Computed values

Cu₂CdSnS₂Te₂ (#42), at 0.5 GPa; DFT (LDA); N(E) within ~0.2 eV of EF: 0.091 states/eV per atom